Simulation summary

r²SCAN+rVV10 run on H-covered Ge(110) surface, apart from the reacting sites, reaction B(CH3)3(g) → B(CH3)2* + CH3* (dissociative adsorption) at two bonded surface atoms (bare Ge and bare Ge), cell cross-section 1.36 nm² parallel to the surface (remark: not checked against measurements) finished: adsorption energy before reaction (negative if bound) = -0.36 eV, reaction energy (from the separated reactants to the product) = -1.18 eV
r²SCAN+rVV10 run on β-Si₃N₄(0001) with mixed NH₂ (6.0 per nm²) and NH (6.0 per nm²) termination, reaction N-H* + Mn(iPr-amd)2 → N-Mn(iPr-amd)* + HiPr-amd (first ligand exchange; iPr-amd = N,N'-diisopropylacetamidinato), cell cross-section 1.50 nm² parallel to the surface (remark: not checked against measurements) finished: adsorption energy before reaction (negative if bound) = -1.04 eV, reaction energy (from the separated reactants to the separated products) = 0.22 eV, reaction energy (from the separated reactants to the separated products, at the best site found) = -0.08 eV, reaction energy (from the separated reactants to the adsorbed products, before desorption) = -0.74 eV, desorption energy of the gaseous product = 0.96 eV
rev-vdW-DF2//r²SCAN+rVV10 run on hydroxylated α-cristobalite SiO₂(101) with 4.9 single silanols per nm², reaction O-Co(MeCp)* + H2O → O-Co(OH)* + MeCpH (co-reactant's ligand exchange; following O-H* + Co(MeCp)2 → O-Co(MeCp)* + MeCpH; the grafted Co is bonded to one O and one OH of the surface), cell cross-section 1.63 nm² parallel to the surface (remark: not checked against measurements; the reference surface relaxed to a lower form) finished: adsorption energy before reaction (negative if bound) = -1.28 eV, reaction energy (from the separated reactants to the separated products) = 0.73 eV, reaction energy (from the separated reactants to the separated products, at the best site found) = 0.70 eV, reaction energy (from the separated reactants to the adsorbed products, before desorption) = -0.43 eV, desorption energy of the gaseous product = 1.15 eV
rev-vdW-DF2//r²SCAN+rVV10 run on Si(100)-(2×1):H with one H per dimer atom, etch step (*Si)2(*SiH)SiH + H2O2(g) → (*Si)2SiH(OH) + *SiH(OH) (H2O2 breaking the Si-Si dimer bond; biaxially strained by -2%), computational cell spanning 1.14 nm² in the surface plane (remark: not checked against measurements) finished: adsorption energy before reaction (negative if bound) = -0.22 eV, reaction energy (from the separated reactants to the product) = -4.92 eV